Simulation summary

At the binary-encounter-Bethe (BEB) theory on Hartree-Fock orbitals with an ωB97M-V threshold level, gaseous SnCl4(thf) (name: tetrachloro(tetrahydrofuran)tin) (remark: not checked against measurements) shows a total electron-impact ionization cross section Q_ion(12 eV) of 0.272 Å², a total electron-impact ionization cross section Q_ion(15 eV) of 2.54 Å², a total electron-impact ionization cross section Q_ion(20 eV) of 8.39 Å², a total electron-impact ionization cross section Q_ion(30 eV) of 16.9 Å², a total electron-impact ionization cross section Q_ion(50 eV) of 24.2 Å² and a total electron-impact ionization cross section Q_ion(70 eV) of 25.8 Å².
According to RPBE-D3//r2SCAN+rVV10, ZnEt2 adsorbed on hydroxylated hexagonal La2O3(0001), with 10.0 OH per nm² (coverage 0.83 per nm², intact) (remark: not checked against measurements; one of several forms of this termination; the surface is metastable, as it has a lower form) has an adsorption energy E_ads (negative = exothermic) of -0.89 eV.
At the HSE06 ΔSCF on r2SCAN+rVV10 geometries level, an N atom (bonded to N and C, and to Si of the surface) of intact adsorbed benzotriazole on dried amorphous SiO2, with strained, exposed Si and 1.4 free OH per nm² (coverage 0.69 per nm²) (remark: not checked against measurements; one small patch, and a learned potential made the glass; the surface is metastable, as it has a lower form) shows a core-level N 1s binding-energy shift (relative to N bonded to N and C in gaseous benzotriazole) of 2.42 eV.
At the HSE06 (partly with r2SCAN force constants) + T-matrix and Boltzmann transport level, Al on Si's site in 4H-SiC (space group P63mc) (4H polytype, hexagonal (h) Si site, charge -1, no free-carrier scattering, 1e20 defects/cm³) (remark: the same calculation in r2SCAN missed its lab check on dopants that give free carriers; the defect's scattering is probably a little low) shows an average phonon-defect scattering rate at 2 THz due to force-constant changes only of 0.012 ns⁻¹, an average phonon-defect scattering rate at 3 THz due to force-constant changes only of 0.060 ns⁻¹, an average phonon-defect scattering rate at 4 THz due to force-constant changes only of 0.20 ns⁻¹, an average phonon-defect scattering rate at 6 THz due to force-constant changes only of 1.7 ns⁻¹, an average phonon-defect scattering rate at 8 THz due to force-constant changes only of 16 ns⁻¹ and an average phonon-defect scattering rate at 12 THz due to force-constant changes only of 24 ns⁻¹.
At the rev-vdW-DF2 level, individual K atom on a free-standing 1H-TaS₂ membrane with a single-atom Ta vacancy (remark: the same calculation in r2SCAN+rVV10 missed its lab check) shows a binding energy at the most stable site, relative to the free atom (positive = bound) of 3.42 eV, a relative energy of the permeation transition state (reference: isolated atom) of -1.19 eV, an E_f at the lowest-energy site (μ_K = bulk K) of -2.59 eV, an ETS for penetration vs. bulk K of -0.36 eV, a relative energy of the deepest site (zero: adatom on pristine sheet) of -0.01 eV and an energy relative to an adatom on the pristine sheet at the transition state for passing through of 2.22 eV.
According to r2SCAN+rVV10, the reaction Hf-O + CH3OH → Hf-OCH3 + H-O of one molecule with one Hf-O bond in a-HfO₂ (at one 2.25 Å bond picked for a low product, with the attacked Hf bonded to 6 O, and the leaving O to 3 Hf at angles of 106° and 140° to the bond) (remark: this method missed its lab check on reaction energies; a learned potential made the glass; other bonds change too; the search is unsure in glasses with a metal; the molecule splits at another bond first; the attacked bond doesn't fully break) has a ΔG_rxn (25 °C, each gas at 1 bar) of 0.33 eV, a ΔG_rxn (400 °C, each gas at 1 bar) of 1.10 eV and a ΔG_rxn (900 °C, each gas at 1 bar) of 2.06 eV.
At the rev-vdW-DF2 level, Sc(Me-amd)2 adsorbed on Al/Sc-terminated Al3Sc(111) (Me-amd: N,N'-dimethylacetamidinate) (remark: this method missed its lab check) shows a formation energy referenced to solid Sc and gas-phase CH₄, NH₃ and H₂ of 4.29 eV.
According to HSE, Rh_In in ZnInGaO₄ (indium gallium zinc oxide) (space group R3m) has a 300 K emission peak width (FWHM) for capture of a CBM electron by the +1 charge state of 0.56 eV.
At the r2SCAN+rVV10//rev-vdW-DF2 level, the reaction W((CH3)3CN)2(CH3NCH2)(N(CH3)2)* → W((CH3)3CN)2(N(CH3)2)* + CH3NCH2* on W(110) (remark: the same calculation in rev-vdW-DF2 missed its lab check; the barrier may be too low, as DFT didn't follow the whole path; an earlier saddle may be higher) shows a forward activation barrier from the adsorbed reactant of 0.41 eV.
According to TASK, a C vacancy near the interface of SiO2 on 4H-SiC(11-20) (5.3 Å into the 4H-SiC from interface 2, at a site bonded to 4 Si) (remark: one site in one model; the same calculation in HSE06 missed its lab check) has a trap energy ET − EV for the +2/+1 transition, with EV of 4H-SiC of 1.29 eV, a trap energy ET − EV for the +1/0 transition, with EV of 4H-SiC of 1.32 eV and a trap energy ET − EV for the 0/-2 transition, with EV of 4H-SiC of 2.48 eV.
According to GGA-PBEsol, GaN (wurtzite), Sc content 33.3% of cation sites ((0001) film at +3% biaxial strain, one quasi-random Ga32Sc16N48 cell, uniform polarization reversal through the layered hexagonal structure) (remark: not checked against measurements) has a ferroelectric switching energy barrier of 158.7 meV per formula unit and an energy of the polarization-reversed state with respect to the starting state, for a fixed dopant arrangement of 0.7 meV per formula unit.
At the CCSD(T)//ωB97X-D3(BJ) level, gaseous SeH(NCO) (name: hydrido(isocyanato)selenium) (remark: not checked against measurements) shows a vertical ionization energy of 9.34 eV, an adiabatic ionization energy of 9.18 eV, an adiabatic electron affinity EA_ad of 1.54 eV and a vertical photodetachment energy of the anion of 3.31 eV.
According to transition-state theory on r2SCAN-D4//PBE0-D3(BJ) with Lindemann falloff, the gas-phase reaction tmeda → CH3N(CH3)CHCH2 + HN(CH3)2 (tmeda: tetramethylethylenediamine) (remark: the same calculation in ωB97M-V missed its lab check on main-group rates) has a log10 k (s⁻¹) at 300 °C in 100 Pa N₂ of -9.3.
At the r2SCAN-D4//ωB97X-D3(BJ) level, dissociative electron attachment to gas-phase Mo(CF₃)F₅ forming CF₃⁻ and MoF₅ (remark: not checked against measurements) shows a 0 K thermochemical limit for the reaction of -0.33 eV.
At the r²SCAN level, tetragonal (P42/nmc) Hf₀.₅Zr₀.₅O₂ doped with 9.38 at.% Ti (cation basis) (stress-free, one quasi-random Zr15Hf14Ti3O64 cell) (remark: not checked against measurements; the tetragonal cell is distorted, and is tetragonal only on average) shows a one third of the trace of the optical dielectric tensor of 4.96.
At the r2SCAN+rVV10 level, the reaction C2H5* → H* + C2H4(g) (β-hydride elimination; the group's β H atom goes to a surface Ga atom that is bonded to its site) at the two atoms of one dimer (As-C2H5 and bare As) on otherwise clean GaAs(001)-β2(2×4) surface (the dimer is a top one, 2.55 nm² cell) shows a length of the newly formed H-Ga bond in the product of 1.55 Å.
According to r2SCAN+rVV10, the band of the Si-H stretch of SiH bonded to three Si (2 modes per cell) at the reacting site after the step O-H* + MoO2Cl2 → O-MoO2Cl* + HCl on 2×1-reconstructed (100) face of silicon with each row consisting of identically oriented OH–Si–Si–H dimers (1.2 nm² cell) (remark: the product may have lower forms) has a mean length of the bonds involved in the stretch of 1.490 Å and a Cartesian spring constant between the bonded atoms along the internuclear axis of 16.3 eV/Å².
According to r2SCAN+rVV10, monoclinic HfO₂ (space group P21/c) with 75% Zr on the cation sublattice, the dopants stacked plane by plane in adjacent cation planes perpendicular to the c axis of the polar phase (stress-free, Zr24Hf8O64 cell) has a mean static dielectric constant at fixed strain of 19.1, a smallest principal static relative permittivity, strain-clamped of 15.6, an intermediate principal value of the clamped static dielectric tensor of 20.0 and a maximum principal value of the clamped static dielectric tensor (constant strain) of 21.8.
At the harmonic transition-state theory on RPBE//rev-vdW-DF2 level, the reaction SiClF2* → SiF2* + Cl* on Si-terminated C49-TiSi2(021) (axes a < c < b) (remark: no saddle was found on the path) shows a log10 of the forward rate constant in s⁻¹ at 200 °C of 8.8, a log10 of the forward rate constant in s⁻¹ at 300 °C of 9.6, a log10 of the forward rate constant in s⁻¹ at 400 °C of 10.2 and a lg(k_rev/s⁻¹) at 300 °C, site-normalised, unit coverages of 7.3.
At the RPBE//rev-vdW-DF2 level, the reaction 10/3 RuAl(s) + Ru(CO)5(g) → 5/3 Al2O3(s) + 13/3 Ru(s) + 5 C(s) (remark: this method missed its lab check, putting depositions too far uphill) shows a reaction energy (electronic) of -11.03 eV, a reaction Gibbs energy at 200 °C with all gaseous species at partial pressures of 1 bar of -8.86 eV, a reaction Gibbs energy at 300 °C with all gaseous species at partial pressures of 1 bar of -8.43 eV and a reaction Gibbs energy at 400 °C with all gaseous species at partial pressures of 1 bar of -8.00 eV.
At the a collision-limit estimate on ωB97M-V//PBE0-D3(BJ) level, the gas-phase reaction ZrPh(NMe2)3 → Zr(NMe2)3 + Ph (remark: not checked against measurements) shows a log10 of the upper-bound first-order rate constant (s⁻¹) in the high-pressure limit at 200 °C of -21.0, a log10 of the upper-bound first-order rate constant (s⁻¹) in the high-pressure limit at 300 °C of -14.0 and a log10 of the upper-bound first-order rate constant (s⁻¹) in the high-pressure limit at 400 °C of -9.1.
At the r2SCAN+rVV10 on rescaled rev-vdW-DF2 geometries level, interstitial S in the subsurface of Al-terminated RuAl(100) (1.4 S atoms/nm², most stable site 2.15 to 4.3 Å deep) (remark: the same calculation in rev-vdW-DF2 missed its lab check on pure metals) shows a reaction energy for H₂S(g) → S(absorbed) + H₂(g) (negative if exothermic) of 2.87 eV and an energy difference ΔE with respect to S at the surface adsorption site of 4.77 eV.
According to optB88-vdW//rev-vdW-DF2, CH3CCH adsorbed on Ru(10-15) (remark: the same calculation in rev-vdW-DF2 missed its lab check on binding energies) has a harmonic ΔG_ads at 200 °C, 10 Pa of -1.81 eV, a harmonic ΔG_ads at 300 °C, 10 Pa of -1.55 eV and a harmonic ΔG_ads at 400 °C, 10 Pa of -1.29 eV.
According to rev-vdW-DF2, an ordered monolayer of the carboxylic acid C5H10O2 (R-COOH → RCOO* + ½ H2, R = butyl) on pristine (111) facet of Cu (5.21 molecules per nm², 2 per cell) (remark: this kind of calculation missed its lab check; such changes were mostly too negative) has a Φ_coated − Φ_uncoated of -1.06 eV.